Simulation summary

1. gas-phase dissociative electron attachment e⁻ + GeH3(OtBu) → GeH2(OtBu) + H⁻: CCSD(T)//ωB97X-D3(BJ) (remark: not checked against measurements) thermochemical threshold energy at 0 K 2.82 eV
2. gas-phase dissociative ionization e⁻ + Ti(NMe2)(OH) → Ti(OH) + NMe2⁺ (rearranged) + 2 e⁻: ωB97M-V//ωB97X-D3(BJ) (remark: not checked against measurements; a ground state's spin is unsure) thermochemical threshold energy at 0 K 9.29 eV
3. gas-phase ion-pair formation e⁻ + Mg(OH)(acac) → Mg(OH)⁺ + acac⁻ + e⁻, acac: acetylacetonato: B2GP-PLYP-D3(BJ)//ωB97X-D3(BJ) (remark: not checked against measurements) thermochemical threshold energy at 0 K 9.91 eV
4. gas-phase ion-pair formation e⁻ + SiH3(NMe2) → SiH3⁻ + NMe2⁺ (rearranged) + e⁻: r²SCAN-D4//ωB97X-D3(BJ) (remark: not checked against measurements) thermochemical threshold energy at 0 K 8.16 eV
5. gas-phase dissociative electron attachment e⁻ + CoCp(CO)(thf) → Co(CO)(thf)⁻ (as loosely held pieces) + Cp, thf: tetrahydrofuran: B2GP-PLYP-D3(BJ)//ωB97X-D3(BJ) (remark: not checked against measurements; a ground state's spin is unsure; spin-contaminated) thermochemical threshold energy at 0 K 2.66 eV
6. gas-phase dissociative electron attachment e⁻ + NbCl5(thf) → NbCl4(thf)⁻ + Cl, thf: tetrahydrofuran: ωB97M-V//ωB97X-D3(BJ) (remark: not checked against measurements; far from the other functionals) thermochemical threshold energy at 0 K 0.47 eV
7. the gas-phase dissociative electron attachment e⁻ + Se(NH2)(NHtBu) → Se(NH2) + NHtBu⁻: r²SCAN-D4//ωB97X-D3(BJ) (remark: not checked against measurements) thermochemical threshold energy at 0 K 1.35 eV
8. gas-phase ion-pair formation e⁻ + Se(NH2)(OtBu) → Se(NH2)⁻ + OtBu⁺ (rearranged) + e⁻: ωB97M-V//ωB97X-D3(BJ) (remark: not checked against measurements) thermochemical threshold energy at 0 K 6.76 eV
9. the gas-phase dissociative electron attachment e⁻ + Mo(CO)(PH3) → Mo(PH3)⁻ (as loosely held pieces) + CO: B2GP-PLYP-D3(BJ)//ωB97X-D3(BJ) (remark: not checked against measurements; a ground state's spin is unsure; the neutral has a lower form) thermochemical threshold energy at 0 K 1.25 eV
10. the gas-phase dissociative electron attachment e⁻ + GeCpCl3 → GeCpCl2⁻ + Cl: r²SCAN-D4//ωB97X-D3(BJ) (remark: not checked against measurements) thermochemical threshold energy at 0 K 0.47 eV
11. gas-phase dissociative electron attachment e⁻ + RuH(iPr-amd)(CO)2 → RuH(iPr-amd)(CO)⁻ + CO, iPr-amd: N,N'-diisopropylacetamidinato: B2GP-PLYP-D3(BJ)//ωB97X-D3(BJ) (remark: not checked against measurements) thermochemical threshold energy at 0 K 0.91 eV
12. gas-phase dissociative ionization e⁻ + Hf(NMe2)3(OSiH3) → Hf(NMe2)2(OSiH3) + NMe2⁺ (rearranged) + 2 e⁻: ωB97M-V//ωB97X-D3(BJ) (remark: not checked against measurements) thermochemical threshold energy at 0 K 9.90 eV
13. process Fe(OAc)3(g) + e⁻ → Fe(OAc)2(g) + OAc⁺(g, rearranged) + 2e⁻: ωB97M-V//ωB97X-D3(BJ) (remark: not checked against measurements) thermochemical threshold energy at 0 K 10.45 eV
14. the gas-phase dissociative electron attachment e⁻ + Ta(NEt)Cl3 → Ta(NEt)Cl2⁻ + Cl: CCSD(T)//ωB97X-D3(BJ) (remark: not checked against measurements) thermochemical threshold energy at 0 K 3.32 eV
15. gas-phase dissociative electron attachment e⁻ + BMe3(NHMe2) → BMe2(NHMe2) + CH3⁻: CCSD(T)//ωB97X-D3(BJ) (remark: not checked against measurements) thermochemical threshold energy at 0 K 4.04 eV
16. gas-phase electron-impact dissociative ionization Fe(CO)3(PF3) + e⁻ → PF3⁺ + Fe(CO)3 + 2e⁻: ωB97M-V//ωB97X-D3(BJ) (remark: not checked against measurements; a ground state's spin is unsure) thermochemical threshold energy at 0 K 12.69 eV
17. dissociative electron capture by YCl2(NiPr2) in the gas phase giving YCl2 + NiPr2⁻: ωB97M-V//ωB97X-D3(BJ) (remark: not checked against measurements) thermochemical threshold energy at 0 K 3.23 eV
18. formation of the CO⁺/Cr(C2H4)(CO)4⁻ ion pair in electron collisions with free Cr(C2H4)(CO)5 molecules: r²SCAN-D4//ωB97X-D3(BJ) (remark: not checked against measurements) thermochemical threshold energy at 0 K 13.59 eV
19. the gas-phase dissociative ionization e⁻ + Ga(OH)(Me-amd)2 → Ga(OH)(Me-amd) + Me-amd⁺ (rearranged) + 2 e⁻, Me-amd: N,N'-dimethylacetamidinato: r²SCAN-D4//ωB97X-D3(BJ) (remark: not checked against measurements) thermochemical threshold energy at 0 K 11.71 eV
20. gas-phase dissociative electron attachment e⁻ + Hf(NMe2)3(SMe) → Hf(NMe2)2(SMe) + NMe2⁻: B2GP-PLYP-D3(BJ)//ωB97X-D3(BJ) (remark: not checked against measurements) thermochemical threshold energy at 0 K 3.84 eV
21. gas-phase dissociative ionization e⁻ + Mg(EtCp)(OH) → Mg(EtCp) + OH⁺ + 2 e⁻: B2GP-PLYP-D3(BJ)//ωB97X-D3(BJ) (remark: not checked against measurements) thermochemical threshold energy at 0 K 17.58 eV
22. gas-phase electron-impact dissociative ionization e + TiF4(OH2) → TiF4⁺ + H2O + 2e: CCSD(T)//ωB97X-D3(BJ) (remark: not checked against measurements; some of this molecule's thresholds have a large triples correction) thermochemical threshold energy at 0 K 14.98 eV
23. the gas-phase dissociative ionization e⁻ + Ge(Me-amd)2 → Ge(Me-amd)⁺ + Me-amd + 2 e⁻, Me-amd: N,N'-dimethylacetamidinato: B2GP-PLYP-D3(BJ)//ωB97X-D3(BJ) (remark: not checked against measurements) thermochemical threshold energy at 0 K 8.88 eV
24. gas-phase dissociative ionization e⁻ + GeH(OMe)3 → GeH(OMe)2 + OCH3⁺ (rearranged) + 2 e⁻: CCSD(T)//ωB97X-D3(BJ) (remark: not checked against measurements) thermochemical threshold energy at 0 K 11.20 eV
25. the gas-phase dissociative ionization e⁻ + Cu(acac)(C2Me2) → Cu(acac)⁺ + MeC≡CMe + 2 e⁻, C2Me2: 2-butyne, acac: acetylacetonato: r²SCAN-D4//ωB97X-D3(BJ) (remark: not checked against measurements; the double hybrid and the other functionals disagree) thermochemical threshold energy at 0 K 9.29 eV
26. the gas-phase ion-pair formation e⁻ + LaCl3(PMe3) → LaCl2(PMe3)⁺ + Cl⁻ + e⁻: PBE0-D3(BJ)//ωB97X-D3(BJ) (remark: not checked against measurements) thermochemical threshold energy at 0 K 6.93 eV
27. dissociative ionization of gas-phase WF4Cl2 by electron impact to give WF3Cl2⁺ + F + 2e⁻: CCSD(T)//ωB97X-D3(BJ) (remark: not checked against measurements; some of this molecule's thresholds have a large triples correction) thermochemical threshold energy at 0 K 13.13 eV
28. the gas-phase dissociative electron attachment e⁻ + Mg(iPr)2 → Mg(iPr)⁻ + iPr: CCSD(T)//ωB97X-D3(BJ) (remark: not checked against measurements) thermochemical threshold energy at 0 K 1.17 eV
29. gas-phase ion-pair formation e⁻ + Si(SiMe3)F3 → Si(SiMe3)F2⁺ + F⁻ + e⁻: CCSD(T)//ωB97X-D3(BJ) (remark: not checked against measurements) thermochemical threshold energy at 0 K 10.33 eV
30. gas-phase ion-pair formation e⁻ + PhCF3 → Ph⁺ + CF3⁻ + e⁻, parent molecule: trifluoromethylbenzene: CCSD(T)//ωB97X-D3(BJ) (remark: not checked against measurements) thermochemical threshold energy at 0 K 11.23 eV
31. gas-phase ion-pair formation e⁻ + Zr(OMe)3(OSiMe3) → Zr(OMe)3⁺ + OSiMe3⁻ + e⁻: r²SCAN-D4//ωB97X-D3(BJ) (remark: not checked against measurements) thermochemical threshold energy at 0 K 8.55 eV
32. gas-phase ion-pair formation e⁻ + BH(tBu)2 → BH(tBu)⁺ (rearranged) + tBu⁻ + e⁻: B2GP-PLYP-D3(BJ)//ωB97X-D3(BJ) (remark: not checked against measurements) thermochemical threshold energy at 0 K 9.84 eV